DFT results

MgHfO₃ (space group Cmcm, orthorhombic)
functional: DFT-r2SCAN
⟨q_Bader⟩(Mg): 1.77 e
⟨q_Bader⟩(Hf): 2.70 e
⟨q_Bader⟩(O): -1.49 e

Ca₃GeBr₂ (space group Immm, orthorhombic)
functional: r2SCAN+rVV10
effective mass of electrons: 0.38 m_0

Rb₂CeBr₈ (space group C2/m, monoclinic)
functional: r2SCAN+rVV10
electron DOS mass mde: 31 m_0
conduction-band effective DOS at room temperature: 4.3e+21 per cm³
splitting between the lowest and second-lowest conduction bands: 0.14 eV
hole effective mass mh*: 2.0 m_0
in-plane effective mass of holes: 8.8 m_0
valence-band density-of-states effective mass: 3.5 m_0

MgGa2Ge2 (space group P-3m1)
functional: DFT-r2SCAN
intraband plasma frequency: 3.78 eV
rms Fermi velocity ⟨v_F²⟩^(1/2): 6.70 ×10⁵ m/s
ρ0 × λ: 24.0 ×10⁻¹⁶ Ω m²
smallest principal plasma frequency: 3.09 eV
plasma frequency along the direction where it is highest: 4.09 eV
best-axis ρλ: 20.3 ×10⁻¹⁶ Ω m²